Q: What does r2SCAN give for Fe2CoB2 in Immm (at 15 GPa)?
A: The theoretical E_g is 0.00 eV.

Task: estimate the HSE06+BSE result for In2F3 in C2/m ((001) biaxial strain, ε = -0.75%).
Answer: binding energy of the lowest Q = 0 exciton 0.494 eV and lowest optically allowed excitonic transition energy 2.330 eV

Q: What does HSE06 give for Co2RhFe in P4/mmm (remark: doubtful: it includes the strain energy of another functional's geometry)?
A: The E_f is -0.32 eV per atom.

Q: What does WC give for Mg2Au3Ag4 in C2/m (at 5 GPa)?
A: The electronic DOS in a window of about ±0.2 eV centered on the Fermi energy is 0.238 states/eV per atom.

Task: estimate the PET-MAD-S 1.6 (machine-learned potential) result for Ge3Pb4C3 in R3m (remark: without LO-TO splitting).
Answer: highest phonon wavenumber at q = 0 (without LO–TO splitting) 1529 cm⁻¹

Q: What does PBEsol give for stannite-type SnZnAg2S4 (under 6 GPa)?
A: The atomic volume is 20.6 Å^3/atom.

Task: estimate the r2SCAN result for Ni2CoAlC in P4/mmm.
Answer: magnetization M 0.26 μ_B/atom

Task: estimate the r2SCAN result for α-Zn3P2 in P42/nmc (at 15 GPa).
Answer: average electron effective mass 0.30 m0

Task: estimate the PET-OMat-S (machine-learned potential) result for Cd2Zn2S2SeTe in Fmm2.
Answer: energy per atom referenced to the C2 atomic arrangement 7.491 meV atom⁻¹

Task: estimate the PBEsol+DMFT result for Ga3Ni2Mg2 in C2/m.
Answer: maximum dynamically screened moment of a d shell in the paramagnetic state 0.000 μ_B, largest instantaneous d-shell magnetic moment 0.926 μ_B and quasiparticle mass renormalization 1.086

Q: What does MACE-MPA-0+D3(BJ) (machine-learned potential) give for Ga2TeSe in P-3m1 (P-3m1 ordering, 17% unlike pairs)?
A: The E_f is -0.45 eV per atom.

Q: What does PBEsol give for RuV7 in Im-3m?
A: The atomic volume is 12.9 Å^3/atom.

Task: estimate the PBEsol result for Zn3Cr4Hf in P4/mmm (same cell size and shape as HfCr4Al3).
Answer: isotropic aggregate V_S 2.827 km/s and Debye temperature Θ_D from the average sound velocity 384.7 K

Q: What does PET-MAD-S 1.6 (machine-learned potential) give for Ga2ScYN4 in I-4m2?
A: The min. optical phonon freq. at Γ (imag. as negative) is -221.2 cm⁻¹.

Task: estimate the r2SCAN result for W2Cr5 in I4/mmm.
Answer: a-axis length 2.933 Å, c-axis length 20.69 Å, crystal density 11.71 g/cm^3 and mean nearest-neighbor separation 2.516 Å

Q: What does LDA give for NiFe2Mn in P4/mmm (remark: doubtful)?
A: The magnetization M is 0.60 μ_B/atom.

Task: estimate the mBEEF result for CaBaP in P4/nmm.
Answer: electronic DOS in a window of about ±0.2 eV centered on the Fermi energy 0.991 states/eV per atom

Q: What does HSE06+D3(BJ) give for Hf3SSeTe4 in P3m1 (-0.8% biaxial strain in the (0001) plane)?
A: The electronic DOS in a window of about ±0.2 eV centered on the Fermi energy is 0.102 states/eV per atom.

Task: estimate the PBEsol result for ZnPd6Ta in P4/mmm (under 6 GPa).
Answer: atomic volume 14.2 Å^3/atom

Q: What does rev-vdW-DF2 give for Ag2CuAu9 in C2/m (remark: doubtful)?
A: The electronic DOS in a window of about ±0.4 eV centered on the Fermi energy is 0.274 states/eV per atom.

Task: estimate the SG4 result for TiZrO4 in I-4m2.
Answer: atomic volume 12.8 Å^3/atom

Task: estimate the r2SCAN result for Ag2V in Immm (remark: not the ground state; doubtful).
Answer: min. optical phonon freq. at Γ (imag. as negative) 97.66 cm⁻¹

Task: estimate the PBEsol result for Ti3Ni2Si3Ge in Cm.
Answer: atomic volume 13.6 Å^3/atom

Task: estimate the r2SCAN result for Al4PdAg3Mg2 in P1.
Answer: atomic volume 17.0 Å^3/atom